Simulation summary

Crystal  System  Theory  Remark  A_iso(⁶⁹Ga) [MHz]  Smallest-magnitude principal component of the ⁶⁹Ga HFC tensor [MHz]  Principal ⁶⁹Ga hyperfine coupling constant of intermediate magnitude [MHz]  Principal value of A(⁶⁹Ga) with the largest magnitude [MHz]
amorphous In-Ga oxide (In:Ga = 1:5)  Ga atom (neighbours O at 1.82, 1.88, 1.90, 1.91 and 2.34 Å; nearest metal Ga at 2.77 Å; 4.6 Å from the defect) at an O vacancy (charge +1; the missing O was bonded to 3 Ga; nearest metals Ga at 1.8 Å, Ga at 1.8 Å, Ga at 2.1 Å, Ga at 3.6 Å and Ga at 3.7 Å)  HSE06 on r²SCAN geometries  not checked against measurements; a learned potential made the glass; this method's Ga and In couplings were 30 to 70% too small in two measured radicals; the isotropic part lacks core polarization; this form is never the stable one in HSE06  102  99.0  100  107
InGaZnO4 (amorphous, quench rate = 3 K/ps)  Ga atom (neighbours O at 1.82, 1.86 and 1.86 Å; nearest metal Zn at 2.96 Å; 2.03 Å from the defect) with the most spin in its sphere at an O vacancy holding one H (charge 0; as H on metal; the missing O was bonded to 1 In, 1 Ga and 1 Zn; nearest metals Ga at 2.0 Å, In at 2.0 Å, Zn at 2.1 Å, Zn at 2.8 Å and Ga at 3.0 Å)  LAK on r²SCAN geometries  not checked against measurements; a learned potential made the glass; it may ionize in a larger cell; the isotropic part lacks core polarization; this form is never the stable one in HSE06  1722  1661  1664  1841
amorphous Ga2O3 (a-Ga2O3)  Ga atom (neighbours O at 1.82, 1.86 and 1.90 Å; nearest metal Ga at 2.94 Å; 4.78 Å from the defect) with the most spin in its sphere at an O vacancy holding one H (charge 0; as H on metal; the missing O was bonded to 3 Ga; nearest metals Ga at 1.8 Å, Ga at 1.8 Å, Ga at 1.9 Å, Ga at 3.1 Å and Ga at 3.7 Å)  LAK on r²SCAN geometries  not checked against measurements; a learned potential made the glass; the isotropic part lacks core polarization; this form is never the stable one in HSE06  2517  2436  2438  2677
amorphous Ga-Zn oxide (Ga:Zn = 2:1)  Ga atom (neighbours O at 1.85, 1.87, 1.92 and 1.97 Å; nearest metal Ga at 2.92 Å; 2.21 Å from the defect) at an O vacancy (charge +1; the missing O was bonded to 3 Ga; nearest metals Ga at 1.6 Å, Ga at 1.9 Å, Ga at 2.2 Å, Zn at 3.4 Å and Ga at 3.5 Å)  r2SCAN  not checked against measurements; a learned potential made the glass; this method's Ga and In couplings were 30 to 70% too small in two measured radicals; the isotropic part lacks core polarization; this form is never the stable one in HSE06  20.6  12.6  14.1  35.0
non-crystalline Ga-Zn oxide of metal composition Ga:Zn = 5:1  Ga atom (neighbours O at 1.84, 1.87, 1.91, 1.97 and 2.08 Å; nearest metal Ga at 2.89 Å; 4.48 Å from the defect) at an O vacancy (charge +1; the missing O was bonded to 1 Ga and 2 Zn; nearest metals Ga at 1.9 Å, Zn at 2.3 Å, Zn at 2.5 Å, Ga at 3.3 Å and Ga at 3.5 Å)  LAK on r²SCAN geometries  not checked against measurements; a learned potential made the glass; the isotropic part lacks core polarization; this form is never the stable one in HSE06  33.5  31.3  32.0  37.1
non-crystalline Ga-Zn oxide of metal composition Ga:Zn = 1:1  Ga atom (neighbours O at 1.83, 1.87, 1.89 and 1.91 Å; nearest metal Ga at 3.08 Å; 4.4 Å from the defect) at an O vacancy holding one H (charge 0; as H on metal; the missing O was bonded to 1 Ga and 3 Zn; nearest metals Zn at 1.7 Å, Zn at 2.0 Å, Ga at 2.2 Å, Zn at 2.7 Å and Ga at 3.3 Å)  LAK on r²SCAN geometries  not checked against measurements; a learned potential made the glass; the isotropic part lacks core polarization; this form is never the stable one in HSE06  27.9  27.0  27.3  29.5